Computed values

Crystal & Symmetry & Theory & Donor d-state share of the VB top or acceptor d-state share of the CB bottom (whichever is smaller) [%] \\
\hline
Ba$_{3}$MnNb$_{2}$O$_{9}$ & P$\bar{3}$m1, No. 164 & r2SCAN+U & 55 \\
FeNb$_{2}$O$_{6}$ & P1, No. 1 & r2SCAN+U & 81 \\
Mn$_{2}$Mo$_{2}$O$_{7}$F$_{2}$ & P2/m, No. 10 & r2SCAN+U & 50 \\
Li$_{3}$Mn$_{2}$NbO$_{6}$ & C2/m, No. 12 & r2SCAN+U & 51 \\
Ca2CoWO6 & P21/c & r2SCAN+U & 48 \\
MnTa2O5F2 & C2/c & r2SCAN+U & 53 \\
beta-ferrous molybdate & - & r2SCAN+U & 49 \\